amorphous InGaZnO4 of low density (5.53 g/cm³), O atom (bonded to 1 In, 1 Ga and 1 Zn; 3.81 Å from the defect) at interstitial H (charge +1; as a hydroxyl; nearest metals Ga at 2.4 Å, In at 2.7 Å, Ga at 2.8 Å, Zn at 2.9 Å and Ga at 2.9 Å); r²SCAN (remark: not checked against measurements; a learned potential made the glass; without the cell's charged background, about 0.2 eV higher per unit of positive charge; with the core hole its sign may differ); initial-state O 1s binding-energy shift (relative to its element's mean in the defect-free film): -0.14 eV; initial-state O 1s binding-energy shift (relative to the same atom without the defect): 0.17 eV